First-principles data

Crystal & Symmetry & Method & Real part of the relative permittivity at 633 nm & Imaginary permittivity ε″ at 633 nm \\
\hline
CaAu11Sn & C2/m & r²SCAN & -14 & 12 \\
BaPd5 & #191 & r²SCAN & -7.5 & 18 \\
ordered Hf0.5Zr0.5PdAgIn & #115 & r²SCAN & 0.35 & 13 \\
LaY2C6 & #12 & r²SCAN & -6.9 & 1.1 \\
YIrZn11 & #12 & r²SCAN & -9.5 & 18 \\
Nb2Fe3Ni & #194 & r²SCAN & -5.1 & 33 \\
PdPt2Sn4 & #166 & r²SCAN & -4.8 & 17 \\
La6YAl & #123 & r²SCAN & -15 & 23 \\
SrMg4Pt2 & #136 & r²SCAN & -12 & 15 \\
LaCuGa3 & #107 & r²SCAN & -3.2 & 28 \\
ordered CaPdGa0.5Al0.5 & #72 & r²SCAN & -7.0 & 16 \\
ThNbC2 & Pnma & r²SCAN & 8.2 & 16 \\